DFT results

crystal	space group	method	remark	result	lab value
AgVF5	C2/c	r2SCAN+U	-	calculated smallest direct gap 0.80 eV	-
SmDyBr3	C2/m	r2SCAN+rVV10	4f levels left out	calculated smallest direct gap 0.83 eV	-
LiAsTeO6	P-31c	HSE	-	calculated smallest direct gap 4.91 eV; calculated electronic band gap Eg with SOC included 4.70 eV; calculated direct band gap with SOC 4.91 eV	-
Tb2GeNbN5	Cmc21	HSE	4f levels left out	calculated smallest direct gap 1.32 eV	-
CaNbO2N	P21/c	HSE	-	calculated smallest direct gap 1.78 eV; calculated electronic band gap Eg with SOC included 1.77 eV	CaNbO2N (Pnma): optical gap 1.9 eV (powder, diffuse reflectance onset)
ScSnO2F	P4mm	HSE	-	calculated smallest direct gap 3.61 eV; calculated electronic band gap Eg with SOC included 2.98 eV; calculated direct band gap with SOC 3.59 eV	-
ScCr2VO6	R3	HSE	-	calculated smallest direct gap 3.11 eV	-
Zn2MoO4(SeO3)	P21	GW (G0W0@r2SCAN)	-	calculated smallest direct gap 6.25 eV; QP weight at the VBM 0.76; spectral weight of the quasiparticle peak at the CBM 0.79; calculated electronic band gap Eg with SOC included 6.25 eV; calculated direct band gap with SOC 6.25 eV	-
Y2AlF9	P-3m1	HSE	-	calculated smallest direct gap 9.48 eV; calculated electronic band gap Eg with SOC included 9.36 eV	-
TbHoSi2O7	C2	HSE	4f levels left out	calculated smallest direct gap 6.52 eV	-
AgCl3	R-3m	HSE	-	calculated smallest direct gap 1.70 eV; calculated electronic band gap Eg with SOC included 1.69 eV	-
AgBiGe2S6	C2/c	HSE	-	calculated smallest direct gap 1.94 eV; calculated electronic band gap Eg with SOC included 1.61 eV; calculated direct band gap with SOC 1.68 eV	-